Computed values

Calculations on tetragonal GaNbO4 in No. 119 with GGA-PBEsol (remark: without LO-TO splitting) yield a highest phonon wavenumber at q = 0 (without LO–TO splitting) of 665 cm^-1.
Calculations on trigonal ordered MgSe0.25Te0.75 in No. 156 (+1% biaxial strain in the (0001) plane) with HSE06@PBE yield a computed minimum direct band gap of 2.718 eV.
As measured, Sn (I4/mmm) has a bulk modulus of 56.65 GPa (body-centered tetragonal, high-pressure phase, extrapolated to zero pressure, diamond anvil XRD). With PBE+D3, we obtain for bct Sn in I4/mmm an incompressibility of 47 GPa.
With PET-MAD-S 1.6 (machine-learned potential), we obtain for a sheet of FeTaSe4 (+3.6% uniaxial strain along a shortest lattice vector, other dimensions held) a total energy per atom referenced to zero strain of 9.387 meV atom⁻¹ and a uniaxial membrane stress (negative in compression) of 2.614 N/m.
With PET-OMAD-S (machine-learned potential), we obtain for CdZn3O4 in Amm2 (+0.5% biaxial strain in the (001) plane) a total energy per atom referenced to zero strain of 0.167 meV atom⁻¹ and a mean biaxial stress (tension positive) of 0.410 GPa.
Calculations on monoclinic ordered PdSi0.5Ge0.5 in No. 4 (-1% uniaxial strain along [010]) with r²SCAN (remark: doubtful: it relaxed to a cell whose proportions differ from the given one's by over 8%) yield an average volume per atom of 16.1 Å^3/atom.
Calculations on γ-TiH in P42/mmc (+2.4% biaxial strain in the (001) plane) with GGA-PBEsol yield a mean density of states in a window of roughly ±0.2 eV centred on EF of 0.596 states/eV per atom, a mean Fermi speed of 2.481 10⁵ m/s, a total energy per atom referenced to zero strain of 6.281 meV atom⁻¹ and a mean biaxial stress (tension positive) of 4.223 GPa.
Calculations on β-tin Ge in No. 141 with PW91 yield a mean density of states in a window of roughly ±0.2 eV centred on EF of 0.414 states/eV per atom and a mean Fermi speed of 13.18 10⁵ m/s.
Calculations on a sheet of GaTe (+2% uniaxial strain in its plane, at right angles to a shortest lattice vector) with PBEsol+D3(BJ) yield a total energy per atom referenced to zero strain of 2.759 meV atom⁻¹ and a uniaxial membrane stress (negative in compression) of 1.219 N/m.
Calculations on MoWN2 in P-6m2 (+2% biaxial strain in the (0001) plane) with revTPSS yield a mean density of states in a window of roughly ±0.2 eV centred on EF of 0.547 states/eV per atom.
Experiment gives unstrained Li3Sb (β, Fm-3m) a band gap of 1.25 eV. Calculations on cubic Li3Sb in No. 225 (+2.4% biaxial strain in the (111) plane) with GGA-PBE yield a computed electronic band gap of 0.61 eV.
With GGA-PBEsol, we obtain for hexagonal ordered Co2Ge0.5Si0.5 in No. 187 (at 6 GPa) a mean density of states in a window of roughly ±0.2 eV centred on EF of 0.941 states/eV per atom.